DFT results

Compound, Space group, Case, Functional, Surface energy σ [J/m^2]
SrTe2, Pa-3, "(0 0 1) facet, t_film = 15.9 Å", PBE, 0.2